{"formula": "amorphous form of InGaZnO4", "case": "O atom (neighbours Ga at 1.82 Å (which has 4 O), Zn at 1.98 Å (4 O), In at 2.10 Å (5 O)), defect-free, quenched sample 6, 1 eV broadening, energy scale calibrated to ZnO's measured peak", "xc": "r2SCAN with a full core hole", "remark": "not checked against measurements; a learned potential made the glass", "absolute height of the 1st of 3 peaks in the oxygen K-edge absorption spectrum [Mb]": 1.10, "σ_peak (O K-edge, 2nd of 3 peaks) [Mb]": 0.89, "absolute height of the 3rd of 3 oxygen K-edge absorption peaks [Mb]": 0.59}